Calculated properties

H-covered Si(001)-2×1, strained by −1.5% in its plane, reaction Si2H6(g) + H* → SiH3* + SiH4(g) (exchange with a surface group; the molecule's Si atom gives one of its own H atoms to the leaving group, and takes the surface's) at a surface Si atom, 2.29 nm² cell | r²SCAN+rVV10 (remark: not checked against measurements) | transition-state energy relative to the adsorbed state: 1.85 eV | saddle-point energy relative to the separated reactants: 1.53 eV | energy barrier of the reverse surface reaction, from adsorbed products: 1.96 eV | overall kinetic barrier for reaction and desorption (largest cumulative climb between any state and a later one): 1.85 eV